First-principles data

A surface Zr atom (bonded to 6 O, and to Cl of the adsorbate; 1.6 Å below the adsorbate-free surface's top heavy atom) beside intact adsorbed SiMe3Cl on hydroxylated m-ZrO$_2$(-111) at a bridging OH coverage of 4.5 nm⁻² (θ = 0.75 nm⁻²) was studied in HSE06 ΔSCF on r2SCAN+rVV10 geometries (remark: its lab check passed, but had no case like this; at best metastable, as a reacted form is lower; less sure for a transition metal in a compound), where its core-level Zr 3d5/2 binding-energy shift (relative to the substrate's own line) equals -0.20 eV.